DFT results

Formula  System  Theory  Remark  Result
Zn on Hf's site near the interface of amorphous HfO2 on amorphous InGa3Zn2O8  5.6 Å into the amorphous HfO2 from interface 2, at a site bonded to 7 O  r2SCAN meta-GGA  one site in one model; a metastable level in HSE06; the glass itself may hold the carrier; involves a charge at which the stack's own anions bond to each other; not converged with the cell's size; the same calculation in HSE06 missed its lab check  transition level above valence band of amorphous InGa3Zn2O8 (+2/+1) 0.13 eV
interstitial oxygen near the interface between amorphous Al2O3 and the underlying amorphous InGa3Zn2O8  6.9 Å into the amorphous InGa3Zn2O8 from interface 2, bonded to 2 O at charge +2, bonded to 1 Ga + 2 In at charge -2  HSE06 hybrid DFT  one site in one model; includes a wider rearrangement of the stack; the defect moves or rebonds away from this site; its depth differs with its charge; this method missed its lab check  transition level above valence band of amorphous InGa3Zn2O8 (0/-2) 1.66 eV; transition level below conduction band of amorphous InGa3Zn2O8 (0/-2) 1.20 eV; transition level above valence band of amorphous Al2O3 (0/-2) 1.24 eV; transition level below conduction band of amorphous Al2O3 (0/-2) 4.19 eV